First-principles data

At the r2SCAN level, ScTiNi4AlGa (Imm2) shows a mean distance from Ga to its 6 nearest neighbours of 2.412 Å.
At the r2SCAN level, Sc4Ni4Ga3Si (P2/m) shows a mean distance from Ga to its 6 nearest neighbours of 2.521 Å and a mean distance from Si to its 6 nearest neighbours of 2.459 Å.
According to HSE06, GaSbO4 (C2/m) has a mean distance from Ga to its 6 nearest neighbours of 2.012 Å.
At the r2SCAN level, Ag2Ga2GeO6 (C2/m) shows a mean distance from Ga to its 6 nearest neighbours of 1.997 Å.
At the r2SCAN level, Al3GaGe2O10 (Cm) shows a mean distance from Ga to its 6 nearest neighbours of 1.991 Å and a mean distance from Al to its 6 nearest neighbours of 1.929 Å.
At the HSE06 level, Ag3LaGa2O6 (C2/m) shows a mean distance from Ga to its 6 nearest neighbours of 2.028 Å and a mean distance from La to its 6 nearest neighbours of 2.395 Å.